Within DD-r²SCANH, an In substitutional on Zn (In_{Zn}) in ZnTiSiO₅ (space group Cc, No. 9) (1 in 4) (remark: doubtful) is found to have a theoretical largest Eg near the Fermi energy of 3.028 eV.
Within LDA, CsCdN3O6 (space group R3) is found to have a theoretical largest Eg near the Fermi energy of 2.346 eV and a theoretical occupied-unoccupied gap of 2.346 eV.